Simulation summary

underdense amorphous InGaZnO4 of density 5.53 g/cm³, O atom (bonded to 2 In, 1 Ga and 1 Zn; 3.47 Å from the defect) at an O vacancy holding one H (charge -1; as H on metal; the missing O was bonded to 2 In and 1 Zn; nearest metals Zn at 1.7 Å, In at 1.7 Å, In at 2.3 Å, Zn at 3.2 Å and In at 3.3 Å) by HSE06 on r2SCAN geometries (remark: such values missed their lab check; a learned potential made the glass; metals trap two of the electrons, and in HSE06 such forms are almost never as stable as charge +1) -> C_Q(¹⁷O) -3.19 MHz